Computed values

Compound  Case  Method  Remark  Result
CH₂CHCCH(ads) → CHCHCCH(ads) + H(ads) on Al-terminated NiAl(100)  -  optB88-vdW//rev-vdW-DF2  the same calculation in rev-vdW-DF2 missed its lab check  forward barrier Ea,fwd, referenced to the adsorbed reactant 1.15 eV; saddle-point energy with respect to the gaseous reactant -2.69 eV
CF₂* → CF* + F* on Ir(100)  -  rev-vdW-DF2  this method missed its lab check  forward barrier Ea,fwd, referenced to the adsorbed reactant 0.44 eV
the reaction CH3NH* → CH2NH* + H* on Al/Ru-terminated RuAl(110)  -  RPBE//rev-vdW-DF2  -  forward barrier Ea,fwd, referenced to the adsorbed reactant 0.69 eV
AlH₃(N(CH₃)₃)(a) → AlH₃(a) + N(CH₃)₃(a) over Mo (110) at an O precoverage of 10.7 per nm²  1.12 nm² cell  optB88-vdW//rev-vdW-DF2  the same calculation in rev-vdW-DF2 missed its lab check on clean surfaces' barriers; the layer rearranges into a higher form than its reference, and a lower one may exist; an adsorbed state may be short-lived; it may split as it lands; the layer has a lower arrangement that the search missed; only an estimate, as no saddle converged; further bonds break past the saddle  forward barrier Ea,fwd, referenced to the adsorbed reactant 1.17 eV
reaction Rh(Me-amd)(CO)2* → Rh(Me-amd)(CO)* + CO* on Rh(111) precovered with 10.2 H per nm²  1.57 nm² cell, Me-amd: N,N'-dimethylacetamidinate  optB88-vdW//rev-vdW-DF2  the same calculation in rev-vdW-DF2 missed its lab check on clean surfaces' barriers; a ligand is bound by another atom than usual  forward barrier Ea,fwd, referenced to the adsorbed reactant 0.08 eV
CHC(CH)N(a) → CHCCH(a) + N(a) on CoSi₂(110)-Co/Si  -  r²SCAN+rVV10//rev-vdW-DF2  the same calculation in rev-vdW-DF2 missed its lab check; the surface itself rearranges  forward barrier Ea,fwd, referenced to the adsorbed reactant 1.96 eV
the reaction TiCp2* → Ti(cyclo[CCHCHCHCH])(Cp)* + H* on Si/Ti-terminated Ti5Si3(0001)  -  rev-vdW-DF2  this method missed its lab check; the program warned about an electronic state  forward barrier Ea,fwd, referenced to the adsorbed reactant 0.76 eV
CH₃N(CH₂)CH₂CH₂N(ads) → CH₂N(CH₂)CH₂CH₂N(ads) + H(ads) on Al-terminated Ni₂Al₃(10-11)  -  rev-vdW-DF2  this method missed its lab check  forward barrier Ea,fwd, referenced to the adsorbed reactant 1.66 eV
the reaction CH3CH2I* → CH2CH2I* + H* on Ru(0001) precovered with 9.8 O per nm²  1.02 nm² cell  r²SCAN+rVV10//rev-vdW-DF2  the same calculation in rev-vdW-DF2 missed its lab check on clean surfaces' barriers; the barrier may be too high, as the path starts above the reactants' lowest state  forward barrier Ea,fwd, referenced to the adsorbed reactant 1.17 eV; activation barrier for the back reaction starting from separately adsorbed products 0.56 eV
reaction SiH₃N(CH₃)₂* → N(CH₃)₂* + SiH₃* on Si-terminated C54-TiSi₂(111) precovered with 13.2 F per nm²  1.36 nm² cell  optB88-vdW//rev-vdW-DF2  the same calculation in rev-vdW-DF2 missed its lab check on clean surfaces' barriers; the surface itself rearranges; the layer rearranges into a lower form than its reference; it may split as it lands; the layer has a lower arrangement that the search missed; the barrier may be too high, as the path starts above the reactants' lowest state; counts from the reactant's rearranged layer; the top may be too high, as its layer is in a higher form than the reactant's; the search may have missed a lower arrangement of the layer; may include a further rebuilding of the surface; the layer is metastable  forward barrier Ea,fwd, referenced to the adsorbed reactant 1.81 eV
the reaction P(CH3)2* → PCH3* + CH3* on Al/Cu-terminated η2-CuAl(001) (axes b < c < a)  -  rev-vdW-DF2  this method missed its lab check  forward barrier Ea,fwd, referenced to the adsorbed reactant 1.77 eV
SiH₃N(CH₃)₂* → N(CH₃)₂* + SiH₃* on PF₃-precovered (2.6 nm⁻²) Ni/Si-terminated NiSi(111)  1.16 nm² cell  r²SCAN+rVV10//rev-vdW-DF2  the same calculation in rev-vdW-DF2 missed its lab check on clean surfaces' barriers; the layer rearranges into a higher form than its reference, and a lower one may exist; an adsorbed state may be short-lived; the saddle has no imaginary mode on a rigid slab  forward barrier Ea,fwd, referenced to the adsorbed reactant 0.27 eV
reaction Zr(CH3O)(MeCp)2(CH3)* → Zr(CH3O)(MeCp)(CH3)* + (MeCp)* on Al-terminated D023-ZrAl3(110)  -  RPBE//rev-vdW-DF2  the saddle is mainly another motion than the bond's breaking; the reactant is unbound in this method, so this means little  forward barrier Ea,fwd, referenced to the adsorbed reactant 1.15 eV
the reaction SiBr3CH3* → SiBr3* + CH3* on Mo/Si-terminated tetragonal MoSi2(110)  -  optB88-vdW//rev-vdW-DF2  the same calculation in rev-vdW-DF2 missed its lab check  forward barrier Ea,fwd, referenced to the adsorbed reactant 1.73 eV; saddle-point energy with respect to the gaseous reactant -0.60 eV
the reaction SiH2Cl2* → SiHCl2* + H* on Si-terminated Mo3Si(110) precovered with 3.7 PF3 per nm²  1.35 nm² cell  RPBE//rev-vdW-DF2  the layer rearranges into a higher form than its reference, and a lower one may exist; an adsorbed state may be short-lived; the reactant is unbound in this method, so this means little  forward barrier Ea,fwd, referenced to the adsorbed reactant 0.11 eV
cleavage of CH₃CHCH₂N(CH₃)CH₃* into CH₃CHCHN(CH₃)CH₃* and H* on the Al/Cu-terminated (101) surface of θ-phase CuAl₂  -  RPBE//rev-vdW-DF2  -  forward barrier Ea,fwd, referenced to the adsorbed reactant 0.92 eV
ScI₃(ad) → ScI₂(ad) + I(ad) on Al/Sc-terminated Al₃Sc(111) precovered with 10.3 × 10¹⁴ H atoms/cm²  1.16 nm² cell  RPBE//rev-vdW-DF2  the barrier may be too high, as the path starts above the reactants' lowest state; the saddle has no imaginary mode on a rigid slab  forward barrier Ea,fwd, referenced to the adsorbed reactant 0.95 eV; saddle-point energy with respect to the gaseous reactant -0.47 eV; TS energy shift, covered minus clean surface, gas-referenced 1.08 eV
the reaction SiH2Cl2* → SiHCl2* + H* on Si-terminated tetragonal WSi2(112) precovered with 14.5 O per nm²  1.24 nm² cell  optB88-vdW//rev-vdW-DF2  the same calculation in rev-vdW-DF2 missed its lab check on clean surfaces' barriers; the surface itself rearranges; it may split as it lands; the layer has a lower arrangement that the search missed; the barrier may be too high, as the path starts above the reactants' lowest state; the layer rearranges into a higher form than its reference, and a lower one may exist; may include a further rebuilding of the surface  forward barrier Ea,fwd, referenced to the adsorbed reactant 2.71 eV